| crystal | symmetry | method | remark | energy of mixing from SnSi2O6 and SnSi2S6 in the C2 structure [meV/atom] |
|---|---|---|---|---|
| SnSi2S2O4 | #1 | PBE+D3 | doubtful: the cell and its end members may not have kept one structure | -36.19 |